{"compound": "TiPtEuTe5", "space_group": "C2/m", "method": "r2SCAN", "remark": "the magnetic order is undecided", "largest atom-resolved magnetic moment [μB]": 6.79, "net magnetization [T]": 0.32, "magnitude of the spin polarisation of the Fermi-level density of states [%]": 68, "energy gain of the FM state over the most stable alternative spin configuration [meV per magnetic atom]": 0.0}
{"compound": "Co3CdS4", "space_group": "P3m1", "method": "r²SCAN+rVV10", "K0 [GPa]": 69}